Calculated properties

| compound | symmetry | case | theory | result | observed |
|---|---|---|---|---|---|
| AuAl | P4/nmm | (100) surface, 10.6 Å film | r2SCAN | surface energy 1.08 J/m² | - |
| hexagonal HfCoAl | P-62m | - | PET-OMat-S (machine-learned potential) | bulk modulus 146 GPa | - |
| orthorhombic Y3Zn2Al3 | Cmcm | - | r2SCAN | density of states within about 0.4 eV of the Fermi level 0.629 states/eV per atom | - |
| LiNbO3-type ZnTiO3 | - | Cd substituting for Ti, sublattice concentration 1/8 | HSE06 | lattice constant a 5.112 Å; lattice constant c 13.94 Å; mean distance from the doped site to its 3 nearest neighbours 2.122 Å; change in volume per atom 2.816 % | - |
| chalcopyrite ZnSnN2 | - | P substituting for N, sublattice concentration 1/16 | B1WC | calculated widest gap near the Fermi level 0.776 eV; calculated gap between filled and empty levels 0.776 eV | - |
| orthorhombic V4Co2Ni3 | Fmm2 | - | r2SCAN | volume 11.5 Å³ per atom | - |
| monoclinic ordered Mg0.2Hg0.4Zn0.4Te | Cm | neutral Hg-on-Zn antisite defect (site 1 of 2), 30-atom host supercell | LDA | calculated gap between filled and empty levels 0.138 eV | - |
| chalcopyrite-type ZnSnP2 | - | Ge substituting for Sn, sublattice concentration 1/10 | r2SCAN | calculated widest gap near the Fermi level 1.299 eV; calculated gap between filled and empty levels 1.299 eV | ZnSnP2 (chalcopyrite, I-42d): band gap 1.45 eV (300 K, direct, undoped) |
| Ba2NiSbO6 | Fm-3m | - | v2-sregTM | density of states within about 0.4 eV of the Fermi level 0.206 states/eV per atom | - |
| orthorhombic Ti2AgAl3 | Cmmm | (010)-oriented surface, 6.2 Å thin film | PBEsol | density of states within about 0.2 eV of the Fermi level 1.017 states/eV per atom | - |
| Zr2Ni3Sn2 | R3m | - | PET-OMat-S (machine-learned potential) | elastic constant C44 55.52 GPa; Poisson's ratio (Hill average) 0.317; longitudinal speed of sound in a polycrystal 4.978 km/s; transverse speed of sound in a polycrystal 2.579 km/s; elastic Debye temperature 332.5 K | - |
| Ta3Nb2W5 | P2/m | (110) surface, 7.1 Å film | r2SCAN | work function 3.99 eV | - |
| NbPd | C2/m | (100) surface, 9.1 Å film | HSE06 | density of states within about 0.2 eV of the Fermi level 0.725 states/eV per atom | - |
| AsP3 | P-1 | - | r2SCAN+D3(BJ) | shear modulus (Hill average) 23.13 GPa; Young's modulus (Hill average) 56.65 GPa; energy of mixing from P and As in the Cmce structure 22.04 meV/atom; Poisson's ratio (Hill average) 0.225 | - |
| monoclinic Sc6SnSe5 | C2/m | Al substituting for Sc (site 1 of 2), sublattice concentration 1/24 | HSE06 | density of states within about 0.4 eV of the Fermi level 0.398 states/eV per atom | - |
| Co2Ni3 | I4/mmm | (110) surface, 3.4 Å film | WC | work function 4.52 eV | - |